Si on Zn's site with added H near the interface of amorphous Al2O3 on amorphous InGaZn4O7, 2.6 Å into the amorphous InGaZn4O7 from interface 1 | HSE06 (remark: one site in one model; one charge is only metastable; the glass itself may hold the carrier; includes a wider rearrangement of the stack; this method missed its lab check) | (+3/+2) charge transition level above the VBM of amorphous InGaZn$_4$O$_7$ 2.86 eV
In_Hf point defect close to the interface of amorphous HfO$_2$ on amorphous InGaZn$_4$O$_7$, z = 0.7 Å into a-HfO$_2$ (z = 0 at interface 1), bonding neighbors: 5 O | HISS (remark: one site in one model; the same calculation in HSE06 missed its lab check) | (+1/-1) charge transition level above the VBM of amorphous InGaZn$_4$O$_7$ 2.06 eV